Simulation summary

| formula | symmetry | theory | remark | formation energy from the elements [eV atom⁻¹] | lab value |
|---|---|---|---|---|---|
| B1 Ru1 Y1 | P6̄2m | PET-MAD-S 1.6 (machine-learned potential) | - | -0.33 | - |
| mercury monobromide (HgBr) | I4/mmm | r²SCAN+D3(BJ) | - | -0.63 | formation enthalpy = -206.9 kJ/mol for Hg2Br2 (298 K) |
| disodium tin trioxide (Na₂SnO₃) | Cmcm | r²SCAN | doubtful: it includes the strain energy of another functional's geometry | -1.82 | Na2SnO3 (phase not stated): formation enthalpy = -276 kcal/mol (298 K) |
| HfSi3C2Ge2 | P3m1 | SevenNet-0 (machine-learned potential) | doubtful: it includes the strain energy of another functional's geometry | 0.10 | - |
| Co1 Ni1 Ru1 Si6 | Imm2 | PBEsol | - | -0.44 | - |
| AlTaO4 | C2/m | r²SCAN | doubtful: it includes the strain energy of another functional's geometry | -3.24 | - |
| Li2 Si2 Sr1 | I4/mmm | PET-OMat-S (machine-learned potential) | - | -0.31 | - |
| rock-salt magnesium selenide | Fm3̄m | PBE+D3 | - | -1.26 | formation enthalpy = -272 kJ/mol (NaCl type (B1), 298 K) |
| ilmenite-type manganese metagermanate | R3̄ | MS2 | doubtful: it includes the strain energy of another functional's geometry | -1.81 | - |
| stannic sulfide (SnS₂) | Fd3̄m | PET-OMat-S (machine-learned potential) | - | -0.39 | SnS2 (berndtite, P-3m1): formation enthalpy = -40 kcal/mol |
| Mo4 Nb1 Ti1 | P2/m | r²SCAN | - | -0.10 | - |
| Ga1 In1 O3 | R3̄ | PBEsol | - | -1.79 | - |
| Al1 Bi1 La2 O6 | P4/mmm | r²SCAN | - | -2.55 | - |
| Nb2 Ru8 Ta1 Ti1 | R3m | r²SCAN | - | -0.08 | - |
| Mg1 Ni1 O8 Ti4 | F4̄3m | PBEsol | - | -2.71 | - |
| Au5 Cu3 Sn8 | P3̄m1 | PW91 | doubtful: it includes the strain energy of another functional's geometry | -0.12 | - |
| HfTi3 | Pmmm | TPSS | doubtful: it includes the strain energy of another functional's geometry | 0.08 | - |
| CaPbTi2O6 | P4/mmm | r²SCAN | doubtful: it includes the strain energy of another functional's geometry | -2.99 | - |
| InGa4Sb5 | R3m | LDA | doubtful: it includes the strain energy of another functional's geometry | -0.10 | - |
| CoPt | P63/mmc | r²SCAN | - | -0.07 | CoPt (P4/mmm): formation enthalpy = -26.8 kJ/mol, or -0.139 eV/atom (ordered) |
| Ba1 O6 Sr1 Zr2 | Cmmm | PBEsol | doubtful: it includes the strain energy of another functional's geometry | -3.38 | - |
| KLuZr2O6 | Pmm2 | r²SCAN | - | -3.37 | - |
| Mo3 S2 Ta1 Te6 | P6̄m2 | rev-vdW-DF2 | - | -0.39 | - |
| CuAu-ordered InGaSb2 | P-4m2 | revPBE | doubtful: it includes the strain energy of another functional's geometry | -0.16 | - |
| Mn2CoSb | F-43m | MACE-MPA-0 (machine-learned potential) | - | 0.01 | - |
| C2 Nb1 Si1 | R3m | PBE | - | 0.09 | - |
| Al1 Ga1 In2 O6 | R3 | PBE | - | -1.89 | - |
| Cr2 Ge6 Mo1 | C222 | PBE | - | 0.04 | - |
| Cr1 N5 Ti3 Zr1 | I4mm | PET-OMat-S (machine-learned potential) | - | -1.48 | - |
| K1 Li1 Nb2 O6 | R3m | PBE | - | -2.23 | - |
| cubic ScPb₂TaO₆ | Fm3̄m | r²SCAN | - | -2.61 | - |
| Mo2 O11 Ta2 | R3̄m | LDA | doubtful: it includes the strain energy of another functional's geometry | -2.68 | - |